Compound & System & Theory & Remark & Result \\
\hline
amorphous Si3N4 with 4.3 NH2 and 4.3 NH per nm² & reaction N-H* + MoCl5 → N-MoCl4* + HCl at a full inhibitor layer of benzoic acid (bound by PhCOOH + NH2* → C7H5O2* + NH3; 4.3 per nm²), less one molecule per cell,, 1.16 nm² cell & optB88-vdW//r2SCAN+rVV10 & not checked against measurements; its edge-sharing tetrahedra may be unusually reactive; one patch of a glass that a learned potential made; the slab has a lower form & E$_{TS}$ − E(separated reactants) 1.21 eV; barrier height measured from the adsorbed state 2.06 eV; transition-state destabilization by the inhibitor (positive if raised), inhibited minus uninhibited surface at their respective best sites 2.23 eV; final-state energy with products adsorbed, relative to reactants at infinite separation 0.70 eV; reaction energy between isolated reactants and isolated products -0.08 eV \\
a-SiO$_{2}$ slab with 4.1 surface OH per nm² & reaction O-[C3H9Si]* + Si2Cl6 → O-Si(SiCl3)Cl2* + [C3H9Si]Cl at a full inhibitor layer of (dimethylamino)trimethylsilane (bound by SiMe3(NMe2) + H* → SiC3H9* + C2H7N; 2.8 per nm²), less one molecule per cell,, 1.45 nm² cell & rev-vdW-DF2//r2SCAN+rVV10 & not checked against measurements; a higher saddle may lie on the way; one patch of a glass that a learned potential made; the slab has a lower form & E$_{TS}$ − E(separated reactants) 1.92 eV; barrier height measured from the adsorbed state 2.43 eV \\
a-HfO$_{2}$ slab with 6.7 surface OH per nm² & reaction [C2H3O2]* + Ru(tmm)(CO)3 → [C2H3O2]Ru(tmm)(CO)2* + CO (Ru(tmm)(CO)3 = tricarbonyl(trimethylenemethane)ruthenium) at a full inhibitor layer of acetic acid (bound by AcOH + OH* → C2H3O2* + H2O; 6.7 per nm²), less one molecule per cell,, 1.19 nm² cell & optB88-vdW//r2SCAN+rVV10 & not checked against measurements; an unconfirmed saddle; one patch of a glass that a learned potential made & E$_{TS}$ − E(separated reactants) 1.01 eV; barrier height measured from the adsorbed state 1.71 eV \\
bare W(110) & reaction Mo(MeCp)(CO)2(NO) → O* + C8H7MoNO2* (Mo(MeCp)(CO)2(NO) = dicarbonyl(methylcyclopentadienyl)(nitrosyl)molybdenum) at a full inhibitor layer of acetic acid (bound by AcOH → C2H3O2* + ½ H2; 7.4 per nm²), less one molecule per cell,, 1.48 nm² cell & rev-vdW-DF2//r2SCAN+rVV10 & not checked against measurements & E$_{TS}$ − E(separated reactants) 1.43 eV; barrier height measured from the adsorbed state 1.85 eV \\
bare Ru(0001) & reaction [C4H7O]* + Ru(tmm)(CO)3 → [C4H7O]Ru(tmm)(CO)2* + CO (Ru(tmm)(CO)3 = tricarbonyl(trimethylenemethane)ruthenium) at a full inhibitor layer of butanal (bound by butanal → C4H7O* + ½ H2; 3.8 per nm²), 1.57 nm² cell & optB88-vdW//r2SCAN+rVV10 & not checked against measurements; from a constrained structure, not a true saddle & E$_{TS}$ − E(separated reactants) 1.88 eV; barrier height measured from the adsorbed state 2.62 eV \\
amorphous Al2O3 with 7.2 OH per nm² & reaction O-H* + MoO2Cl2 → O-MoO2Cl* + HCl at a full inhibitor layer of pyrrole (bound by pyrrole + OH* → C4H4N* + H2O; 2.7 per nm²), 1.11 nm² cell & HSE06-D3(BJ)//r2SCAN+rVV10 & not checked against measurements; one patch of a glass that a learned potential made; the slab has a lower form & E$_{TS}$ − E(separated reactants) 0.10 eV; barrier height measured from the adsorbed state 1.15 eV; final-state energy with products adsorbed, relative to reactants at infinite separation -0.35 eV; reaction energy between isolated reactants and isolated products -0.04 eV \\
bare Mo(110) surface & reaction Mo(NMe2)4 → Mo(NMe2)3* + NMe2* (Mo(NMe2)4 = tetrakis(dimethylamido)molybdenum) at a full inhibitor layer of (dimethylamino)trimethylsilane (bound by SiMe3(NMe2) → SiC5H14N* + ½ H2; 2.0 per nm²), less one molecule per cell,, 1.54 nm² cell & r2SCAN+rVV10 & not checked against measurements & E$_{TS}$ − E(separated reactants) -2.97 eV; barrier height measured from the adsorbed state 0.13 eV; transition-state destabilization by the inhibitor (positive if raised), inhibited minus uninhibited surface at their respective best sites 1.30 eV; final-state energy with products adsorbed, relative to reactants at infinite separation -3.57 eV \\
bare TiN(100) & reaction [C6H5N]H* + WF6 → [C6H5N]WF5* + HF at a full inhibitor layer of aniline (bound by aniline → C6H6N* + ½ H2; 4.5 per nm²), less one molecule per cell,, 1.78 nm² cell & rev-vdW-DF2//r2SCAN+rVV10 & not checked against measurements; the top may be a constrained point on the way into the layer & E$_{TS}$ − E(separated reactants) -0.08 eV \\
clean TiSi$_{2}$(001) with the C54 structure & reaction HfCl4 → HfCl3* + Cl* at a full inhibitor layer of 3-hexyne (bound by hexyne → C6H9* + H*; 2.6 per nm²), 1.57 nm² cell & optB88-vdW//r2SCAN+rVV10 & not checked against measurements; an unconfirmed saddle; other bonds change too; the slab has a lower form & E$_{TS}$ − E(separated reactants) 0.78 eV; barrier height measured from the adsorbed state 1.33 eV; transition-state destabilization by the inhibitor (positive if raised), inhibited minus uninhibited surface at their respective best sites 3.99 eV \\